DFT results

Q: What does Boltzmann equation in the hybrid HSE06 give for Ag1 Cd1 Cu1 Se4 Sn1 (space group #82)?
A: The lattice thermal conductivity anisotropy ratio κ_max/κ_min at room temperature (BTE, HSE06) is 1.04, the κL along the lowest-κ direction at room temperature (HSE06, BTE) is 2.05 W m⁻¹ K⁻¹, the mode-averaged phonon linewidth normalized by frequency at room temperature with the HSE06 hybrid functional is 5.7 % and the average lattice thermal conductivity at room temperature from the Boltzmann transport equation (HSE06) is 2.07 W m⁻¹ K⁻¹.

Q: What does r²SCAN give for Co1 Ru3 (space group #194)?
A: The enthalpy of formation is 0.13 eV atom⁻¹.